Calculations on trigonal Ba<sub>2</sub>LaN<sub>2</sub>Br [P-3m1] with r2SCAN+rVV10 yield a G of 31 GPa and a Young's modulus of 79 GPa.

Calculations on orthorhombic TaMoC [Pnma] with r2SCAN yield a G of 162 GPa and a Young's modulus of 408 GPa.

With r2SCAN, we obtain for tetragonal Y<sub>2</sub>Pa<sub>3</sub>C<sub>7</sub> [I4/mmm] a G of 72 GPa and a Young's modulus of 187 GPa.

With PBEsol, we obtain for trigonal Ni<sub>3</sub>ZnAl<sub>6</sub> [P-3m1] a G of 85 GPa and a Young's modulus of 209 GPa.